{"compound": "CsCl-type LuPd", "space_group": "Pm-3m", "method": "r²SCAN", "formation enthalpy [eV/atom]": -0.9}
{"compound": "monoclinic CFe2Si2Tb2", "space_group": "C2/m", "method": "r²SCAN", "formation enthalpy [eV/atom]": -0.6}
{"compound": "trigonal NbSe6V2", "space_group": "P-31m", "method": "r2SCAN+rVV10", "formation enthalpy [eV/atom]": -0.9}
{"compound": "orthorhombic Ir2NiO5", "space_group": "Pnma", "method": "r2SCAN+U", "formation enthalpy [eV/atom]": -1.0}
{"compound": "orthorhombic Bi3Cs5Ni", "space_group": "Cmcm", "system": "no spin", "method": "r²SCAN", "formation enthalpy [eV/atom]": -0.3}
{"compound": "hexagonal Mn3Ti2Zr3", "space_group": "P6_3/mmc", "method": "r²SCAN", "formation enthalpy [eV/atom]": 0.0}
{"compound": "triclinic S6TaV", "space_group": "P-1", "method": "r²SCAN", "formation enthalpy [eV/atom]": -0.8}
{"compound": "tetragonal Fe4LuP2", "space_group": "P4_2/mnm", "method": "r²SCAN", "formation enthalpy [eV/atom]": -0.6}
{"compound": "orthorhombic Ca2N3P", "space_group": "Cmce", "method": "r²SCAN", "formation enthalpy [eV/atom]": -1.3}
{"compound": "orthorhombic Ag6Au2STe3", "space_group": "Imm2", "method": "r2SCAN+rVV10", "formation enthalpy [eV/atom]": 0.0}
{"compound": "LiScVO4", "space_group": "Cmcm", "method": "r²SCAN", "formation enthalpy [eV/atom]": -3.0}
{"compound": "monoclinic Ga2IrO5", "space_group": "C2/c", "method": "r²SCAN", "formation enthalpy [eV/atom]": -1.6}
{"compound": "SmPtGeBr7", "space_group": "Cmcm", "method": "r2SCAN+rVV10", "formation enthalpy [eV/atom]": -1.1}
{"compound": "tetragonal Pt2TiV", "space_group": "I4/mmm", "method": "r²SCAN", "formation enthalpy [eV/atom]": -0.8}
{"compound": "monoclinic Mg2MoO5", "space_group": "Cc", "method": "r²SCAN", "formation enthalpy [eV/atom]": -2.5}
{"compound": "trigonal Ag3O3Sb", "space_group": "P-31m", "method": "r2SCAN+rVV10", "formation enthalpy [eV/atom]": -0.8}